When Li2NpSnCl8 [P-1] is calculated with r2SCAN+rVV10, the electron density of states mass is 12 m_e, the effective density of conduction states at 300 K is 1e+21 per cm³, the distance to the next conduction band of its spin is 0.05 eV, the distance to the conduction bottom of the other spin is 0.54 eV, the hole mass is 1.4 m_e and the hole density of states mass is 1.3 m_e.

When MnNi5 [Amm2] is calculated with r2SCAN meta-GGA, the net magnetic moment is 1.20 μB/atom.

When C8H10BrNO [P-1] is calculated with r2SCAN+rVV10, the elastic constant (C11) is 25.9 GPa, the elastic constant (C12) is 13.7 GPa, the elastic constant (C13) is 12.9 GPa, the elastic constant (C22) is 27.1 GPa, the elastic constant (C23) is 16.4 GPa and the elastic constant (C33) is 31.2 GPa.

We ran r2SCAN meta-GGA on TiCrPd6 [P4/mmm] and found that its volume is 14.8 Å³/atom.

We ran r2SCAN+U on Ba2CrF6 [Cmce] and found that its nearest neighbours (Cr–F) is 1.95 Å and its nearest neighbours (Ba–F) is 2.60 Å.

When CaIrCuGe2 [I-4m2] is calculated with r2SCAN meta-GGA, the shear modulus is 37.2 GPa, the Young's modulus is 99.7 GPa, the Poisson ratio is 0.34, the density is 8.26 g/cm³, the hydrostatic bulk modulus is 104 GPa and the universal anisotropy index is 1.3.

When Sb3AsS6 [P21/m] is calculated with r2SCAN + SOC, the valence spin splitting is 0.00 meV, the valence spin splitting coefficient α is 0.00 eV Å, the conduction spin splitting is 0.00 meV and the conduction spin splitting coefficient α is 0.00 eV Å.

We ran r2SCAN meta-GGA on RaSi6ON8 [Imm2] and found that its energy above hull is 0.0 meV/atom, its cohesive energy is 5.95 eV/atom, its density is 4.51 g/cm³ and its formation energy with spin-orbit coupling is -1.533 eV/atom.

We ran r2SCAN meta-GGA on Tm2Te4SO14 [P-1] (remark: 4f levels left out) and found that its energy above hull is 0.0 meV/atom, its density is 6.20 g/cm³ and its formation energy with spin-orbit coupling is -1.924 eV/atom.

When MnSnS2 [R-3m] is calculated with r2SCAN meta-GGA, the magnetisation is 0.52 T and the spin polarisation at Fermi level is 73 %.

We ran r2SCAN meta-GGA on FeCo8Ir2 [C2/m] and found that its calculated band gap is 0.00 eV.

We ran r2SCAN+rVV10 on Tl3LaTm2Te6 [C2/m] and found that its volume is 34.6 Å³/atom.